- InGa$_{4}$Sb$_{5}$ (No. 82): PBEsol (remark: without LO-TO splitting) highest optical phonon frequency at Γ 215 1/cm